Computed values

| Formula | Symmetry | Case | Method | Remark | Result | expt. |
|---|---|---|---|---|---|---|
| monoclinic Fe4CoPt3 | C2/m, No. 12 | Pd_Pt (next to 4 Co and 8 Fe), 1 of 12 replaced | r²SCAN+rVV10 | doubtful: the cells may differ in a second way, such as a distortion that only some of them made, so their differences needn't come from the stated change | density of states within about 0.4 eV of the Fermi energy 0.588 states/eV per atom; spin polarization near the Fermi level -57.84 %; total spin magnetic moment of the cell 61.24 Bohr magnetons; highest spin magnetic moment among all atomic sites 3.272 Bohr magnetons | - |
| hexagonal HfAgZn(10-10) | P-62m, No. 189 | 20.1-Å-thick slab | HSE06 | - | calculated band-gap energy 0.0 eV | - |
| LaIrAs2 | R-3m | (11-20) surface, 4.1 Å film | r2SCAN | - | density of states within about 0.2 eV of the Fermi energy 0.755 states/eV per atom | - |
| stishovite (SiO2) | - | (101)-oriented surface, 9.0-Å-thick slab | PBEsol | - | valence band maximum below the vacuum level 7.0 eV | SiO2 (amorphous): ionisation energy 9.4 eV |
| tetragonal YTaAl | P4/nmm, No. 129 | neutral V_Al, 24-atom supercell, referenced to the pure elements | PBEsol | - | E_form 2.4 eV | - |
| K2HgSeTe | P21/m | Sb substituting for Se, 1 in 6 | r²SCAN+rVV10 | - | total spin magnetic moment of the cell 1 Bohr magnetons; highest spin magnetic moment among all atomic sites 0.363 Bohr magnetons | - |
| tetragonal VNiGa(110) | I4mm, No. 107 | 7.5-Å-thick slab | vdW-DF3-opt1 | doubtful: it includes the strain energy of another functional's geometry | surface energy σ 2.0 J/m^2 | - |
| monoclinic Ni2Sn2Sb | P21/m, No. 11 | - | HSE06 | doubtful: it includes the strain energy of another functional's geometry | heat of formation -0.1 eV per atom | - |